First-principles data

- Ca3SnF2 (Cmcm, No. 63), +1.6% isotropic strain within the (001) plane: DFT (PBEsol) lowest zone-center optical phonon frequency (negative if imaginary) 52.97 cm-1
- ordered Na0.5Li0.5Se (P-6m2, No. 187): BEEF-vdW lowest zone-center optical phonon frequency (negative if imaginary) -53.01 cm-1